Calculations on Ga4PAsSb2 [#160] with PBEsol yield a lowest Γ-point phonon frequency excluding acoustic modes (imaginary reported as negative) of 38.15 1/cm.

With PET-OMat-S (machine-learned potential), we obtain for Ge2SeTe [#25] a lowest Γ-point phonon frequency excluding acoustic modes (imaginary reported as negative) of -84.60 1/cm.

With PBEsol, we obtain for CdHg5S4Te2 [#156] (+3% uniaxial strain along [11-20]) a lowest Γ-point phonon frequency excluding acoustic modes (imaginary reported as negative) of 14.67 1/cm.

With HSE06, we obtain for iron diboride (FeB2) [#59] a lowest Γ-point phonon frequency excluding acoustic modes (imaginary reported as negative) of 242.9 1/cm.